{"compound": "Mg₂Au₄CuSn", "space_group": "R3̄m, No. 166", "method": "GGA-PBEsol", "cell volume per atom [Å³ per atom]": 17}